InAu5PdSb in Amm2, No. 38 was studied in GGA-PBEsol, where its enthalpy of formation equals -0.12 eV per atom.

A neutral Al-on-Ti antisite (site 2 of 3) in Ti5Al2N3 in R-3m (40-atom cell) was studied in HSE06 hybrid DFT, where its average DOS within approximately ±0.4 eV of the Fermi level equals 0.348 states/eV per atom.